compound, symmetry, system, theory, remark, substitution energy E_sub [eV]
Rh5Sn3, Cmmm, "point defect Sb_Sn (8-fold site), 1 in 12", r²SCAN, -, 0.10
Li2AuSn2, Fddd, "point defect Ag_Au, 1 in 6", r²SCAN, -, 0.75
ordered Mg2.5Zn0.5Ga, P63/mmc, "point defect Li_Zn, 1 in 6", HSE, doubtful, 0.00
Mg2Zr3O8, C2/m, "vanadium at the zirconium position (site 2 of 2), 1 in 6", vdW-DF2, doubtful: it includes the strain energy of another functional's geometry, 3.49
Zn3Ga2Se6, R3, "S substituting for Se (site 1 of 4), 1 in 18", GGA-PBEsol, -, -0.30
Sr2Ca6Ir, Fm-3m, "point defect La_Ca, 1 in 24", r2SCAN+SOC, doubtful: it includes the strain energy of another functional's geometry, -0.28
Mg2LaAg, F-43m, "point defect K_La, 1 in 8", r2SCAN+D3(BJ), -, 2.15
WMoSe2Te2, P-3m1, "point defect Nb_W, 1 in 6", MACE-MPA-0 (machine-learned potential), doubtful: it includes the strain energy of another functional's geometry, -1.27
SrCaGe, P4/nmm, "point defect Y_Ca, 1 in 8", GGA-PBEsol, -, 0.09
In3AlP3Sb, Pm, "point defect As_Sb, 1 in 4", HSE, -, -0.78
scheelite-type CaMoO4, I41/a, "Ni substituting for Mo, 1 in 4", r²SCAN, -, 10.38
Ba5Nb4O15, P-3m1, "point defect Ga_Nb (3-fold site), 1 in 4", optB88-vdW, doubtful: it includes the strain energy of another functional's geometry, 8.02
enargite-type Cu3PSe4, -, "point defect Pt_Cu (site 2 of 2), 1 in 12", SCAN+rVV10, doubtful: it includes the strain energy of another functional's geometry, 1.22
Y6Pt13Ga4, Im-3m, "point defect Au_Pt (next to 6 Y), 1 in 26", GGA-PBEsol, -, 0.92
cation-ordered rock-salt Li3NbO4, -, "point defect Fe_Nb, 1 in 4", r²SCAN, -, 6.34
WCo, P63/mmc, "point defect Ir_Co, 1 in 18", SOGGA, -, 0.04
A-site-ordered perovskite LaCr4Cu3O12, -, "point defect Cl_O, 1 in 24", r²SCAN, doubtful, 2.53
WC-type RuB, -, "point defect W_Ru, 1 in 18", GGA-PBEsol, -, 0.98
Sc3ZrGe2C2, P3m1, "Hf substituting for Zr, 1 in 4", r2SCAN+SOC, doubtful: it includes the strain energy of another functional's geometry, -0.05
ZrTi2N3, P-3m1, "point defect O_N (site 2 of 4), 1 in 24", r²SCAN, -, -1.74
AgIn3P2Te2, P-4m2, "point defect Ge_In (next to 2 P and 2 Te), 1 in 12", r2SCAN+rVV10, -, 1.49
Zr3NbC2N2, R-3m, "point defect Ta_Nb, 1 in 4", GGA-PBEsol, -, -0.18
Y2CBr2, R-3m, "point defect Si_C, 1 in 7", r2SCAN+D3(BJ), -, 0.64
Na2MnTeO6, R3, "point defect Fe_Mn, 1 in 4", GGA-PBEsol, -, 1.57
beta-Ti3Au, Pm-3n, "point defect Hf_Au, 1 in 8", GGA-PBEsol, -, 2.59
CaMoSiO5, C2/c, "point defect Al_Si, 1 in 4", HSE, "doubtful: the run may have ended in a false, metastable or unconverged electronic or spin state", 0.31
Ta4FeCu, P4/mcc, "Al substituting for Fe, 1 in 4", MACE-MPA-0 (machine-learned potential), -, -0.02
Zr3Ni4Si4, Immm, "Hf substituting for Zr (12-fold site), 1 in 9", rVV10, doubtful: it includes the strain energy of another functional's geometry, 0.09
L12 Pt3Ag, Pm-3m, "As substituting for Ag, 1 in 8", SevenNet-0 (machine-learned potential), -, -0.69
ordered Ba2.5Ca0.5Mg2, P4/mmm, "point defect In_Mg (site 2 of 2), 1 in 16", HSE, doubtful: it includes the strain energy of another functional's geometry, -0.91
NbO, Pm-3m, "point defect Rh_Nb, 1 in 12", r²SCAN, -, 2.65
Li2CaHfF8, I-4, "point defect Se_F (next to 1 Hf and 1 Li), 1 in 32", r2SCAN+rVV10, doubtful: it includes the strain energy of another functional's geometry, 7.12